crystal  space group  functional  remark  E$_{form}$ [eV atom⁻¹]
MgSrNF  R3m, rhombohedral  HSE06 hybrid DFT  -  -1.73
In$_5$GaAs$_3$Sb$_3$  P3m1, trigonal  DFT-LDA  doubtful: it includes the strain energy of another functional's geometry  -0.10